* amorphous In-Ga-Zn-O (In:Ga:Zn = 1:1:2), O atom (bonded to 2 In and 2 Zn; 2.66 Å from the defect) at an O vacancy holding two H (charge +2; as one H on metal and a hydroxyl; the missing O was bonded to 3 In and 1 Zn; nearest metals Zn at 1.9 Å, In at 2.0 Å, In at 2.3 Å, In at 2.9 Å and Zn at 3.7 Å): HSE06 on r2SCAN geometries (remark: such values missed their lab check; a learned potential made the glass) nuclear quadrupole coupling constant C_Q of ¹⁷O -3.65 MHz
* amorphous InGaZnO4 cooled from the melt at 270 K/ps, O atom (bonded to 1 In and 2 Ga at 1.85 to 2.11 Å), undefected host, quenched structure no. 8: r2SCAN with semicore states (remark: such values missed their lab check; a learned potential made the glass) nuclear quadrupole coupling constant C_Q of ¹⁷O 5.31 MHz
* amorphous In-Ga oxide (In:Ga = 3:1), O atom (bonded to 3 In and 1 Ga; 2.38 Å from the defect) at an O vacancy holding two H (charge +2; as one H on metal and a hydroxyl; the missing O was bonded to 1 In and 2 Ga; nearest metals Ga at 1.7 Å, Ga at 2.2 Å, In at 2.4 Å, In at 3.2 Å and Ga at 3.4 Å): DFT (r2SCAN) (remark: such values missed their lab check; a learned potential made the glass; includes a lasting rearrangement of the glass) nuclear quadrupole coupling constant C_Q of ¹⁷O -2.93 MHz, asymmetry η_Q of the quadrupole coupling tensor 0.42
* amorphous indium zinc oxide with an atomic In:Zn ratio of 1:3, O atom (bonded to 3 In and 1 Zn; 3.74 Å from the defect) at an O vacancy holding one H (charge +1; as H on metal; the missing O was bonded to 3 In and 1 Zn; nearest metals Zn at 2.0 Å, In at 2.1 Å, In at 2.2 Å, In at 2.7 Å and Zn at 2.8 Å): HSE06 on r2SCAN geometries (remark: such values missed their lab check; a learned potential made the glass) nuclear quadrupole coupling constant C_Q of ¹⁷O -1.68 MHz
* amorphous In-Ga-Zn-O (In:Ga:Zn = 2:3:1), O atom (bonded to 1 In and 2 Ga at 1.80 to 2.19 Å), undefected host, quenched structure no. 1: LAK on r2SCAN geometries (remark: such values missed their lab check; a learned potential made the glass) nuclear quadrupole coupling constant C_Q of ¹⁷O 4.05 MHz
* amorphous indium zinc oxide with an atomic In:Zn ratio of 1:1, O atom (bonded to 2 In and 2 Zn; 3.87 Å from the defect) at an O vacancy holding two H (charge +2; as one H on metal and a hydroxyl; the missing O was bonded to 2 In and 1 Zn; nearest metals Zn at 1.9 Å, In at 2.0 Å, In at 2.3 Å, In at 3.2 Å and In at 3.4 Å): LAK on r2SCAN geometries (remark: such values missed their lab check; a learned potential made the glass) nuclear quadrupole coupling constant C_Q of ¹⁷O 2.53 MHz
* amorphous indium gallium oxide with an atomic In:Ga ratio of 2:1, O atom (bonded to 1 In and 2 Ga; to 3 In and 1 Ga without the defect; 2.45 Å from the defect) at an O vacancy holding one H (charge -1; as H on metal; the missing O was bonded to 3 In and 1 Ga; nearest metals In at 1.7 Å, Ga at 2.2 Å, In at 2.2 Å, Ga at 2.5 Å and Ga at 3.5 Å): LAK on r2SCAN geometries (remark: such values missed their lab check; a learned potential made the glass; metals trap two of the electrons, and in HSE06 such forms are almost never as stable as charge +1) nuclear quadrupole coupling constant C_Q of ¹⁷O -5.58 MHz
* amorphous Ga2O3, O atom (bonded to 3 Ga; 3.38 Å from the defect) at interstitial H (charge +1; as a hydroxyl; nearest metals Ga at 2.3 Å, Ga at 2.3 Å, Ga at 2.8 Å, Ga at 2.8 Å and Ga at 3.2 Å): HSE06 on r2SCAN geometries (remark: such values missed their lab check; a learned potential made the glass) nuclear quadrupole coupling constant C_Q of ¹⁷O 6.18 MHz